First-principles data

When an O-for-P substitution in Cd2GeP4 (Pnma) (direct coordinates 0.1 0.25 0.96, Wyckoff symbol 4c) is calculated with r2SCAN with HSE06 band edges, the 0–0 transition energy for hole capture starting from charge state 0 is 0.69 eV, the Franck–Condon relaxation energy on hole trapping by the 0 charge state is 0.26 eV, the average phonon energy ⟨ħω⟩ for hole trapping at a defect of charge 0 is 18 meV, the lower limit of the Huang-Rhys parameter for hole capture at q = 0 is 14.7, the classical barrier ΔE_b for non-radiative hole capture in the 0 charge state is 0.17 eV and the free-to-bound emission peak (radiative hole capture, initial q = 0) is 0.43 eV.

We ran r2SCAN with HSE06 band edges on interstitial O in Sr3ZnPdO6 (R-3c) and found that its 0–0 transition energy for hole capture starting from charge state -1 is 2.63 eV, its Franck–Condon relaxation energy on hole trapping by the -1 charge state is 1.78 eV, its free-to-bound emission peak (radiative hole capture, initial q = -1) is 0.84 eV and its PL FWHM (300 K, hole capture, initial charge -1) is 0.73 eV.